First-principles data

When calcium ferrite-type CaAl2O4 is calculated with r²SCAN, the lattice thermal conductivity along the a axis at room temperature from the Boltzmann transport equation with r2SCAN is 10.60 W/mK, the κL along b at room temperature (r2SCAN, phonon BTE) is 22.20 W/mK, the κph ∥ c (300 K, BTE, r2SCAN) is 9.70 W/mK, the κ-weighted median phonon MFP (r2SCAN, BTE, 300 K) is 19.9 nm, the isotropic average of the lattice thermal conductivity tensor at room temperature without isotopic disorder (phonon Boltzmann equation, r2SCAN meta-GGA) is 14.33 W/mK and the proportion of heat-carrying phonon scattering due to four-phonon interactions in an r2SCAN BTE calculation at room temperature is 3.4 %.
We ran LDA on cubic Fe2CoNi [#225] (compare: mixture) and found that its V0 (LDA) is 10.58 Å³ per atom, its formation energy in the local density approximation is 0.174 eV/atom and its largest magnetic moment on any atom from DFT-LDA is 2.54 Bohr magnetons.
We ran r²SCAN on the AlB2-type scandium diboride (10-12) surface [#191] and found that its E_surf is 3.07 J/m².
Measurements on Be2SiO4 (phenacite, R-3) find a linear thermal expansion coefficient of 6.39 10⁻⁶/K. When tetragonal beryllium orthosilicate [#122] is calculated with fully quasi-harmonic phonons in HSE06 (with r2SCAN's k-mesh correction), the αV/3 (300 K, full QHA, HSE06) is 3.8 ppm/°C.
We ran linear response in r2SCAN on tetragonal In2AsSe [#123] and found that its electron-phonon mass enhancement parameter λ is 0.38.
When monoclinic Lu2ScGaO6 [#14] is calculated with r²SCAN, the calculated bandgap is 5.26 eV.
We ran r2SCAN+rVV10 on orthorhombic Na3SnBi2 [#42] and found that its polarization-dependent reflectance difference (1064 nm) is 34 points.
When tetragonal SnMoO4 [#88] is calculated with r²SCAN, the V/N is 14.2 Å³ per atom.
We ran r²SCAN on rhombohedral LiCu3Ge2O6 [#167] and found that its calculated density is 5.86 g/cm^3, its energy relative to competing phases is -27 meV per atom and its cohesion energy is 4.61 eV/atom.
When rhombohedral Ga2BiSb2 [#160] is calculated with r²SCAN, the calculated density is 6.35 g/cm^3, the energy relative to competing phases is 55 meV per atom, the cohesion energy is 2.74 eV/atom and the DOS at EF is 0.12 per eV per atom.
When Hf4Zr6Co9AuSn2Bi8 [P-4] is calculated with r²SCAN, the net spin moment is 0.00 μ_B/atom.
We ran r²SCAN on rhombohedral Mg7Ti9N16 [#166] and found that its bulk modulus B is 229 GPa.
We ran vdW-DF-cx on orthorhombic YGaH [#63] and found that its V/N is 15.4 Å³ per atom.
We ran derived from displacements and Berry phases for the dielectric response (r2SCAN) on LiNbO3-type nickel titanium trioxide and found that its lowest polar phonon frequency is 210 cm-1.
We ran Boltzmann equation in PET-MAD, on a structure that the potential relaxed and DFT didn't on Ba2MgWO6 [Fm-3m] (temperature: 300) and found that its mean lattice thermal conductivity κL at room temperature (BTE, machine learning potential) is 8.40 W/mK, its MLIP-BTE lattice thermal conductivity κL in the best-conducting direction at room temperature is 8.40 W/mK, its min. principal κL (300 K, BTE, MLIP) is 8.40 W/mK, its anisotropy factor κ_lat(max)/κ_lat(min) at room temperature from the BTE with MLIP force constants is 1.00, its average isotopically pure lattice thermal conductivity at room temperature (BTE, machine-learning potential) is 8.51 W/mK and its MLIP-BTE average phonon linewidth normalized by frequency at room temperature is 1.38 %.
When Fe2TaO5 [P-1] is calculated with r2SCAN+U, the min. optical phonon freq. (Γ point) is 52 cm-1.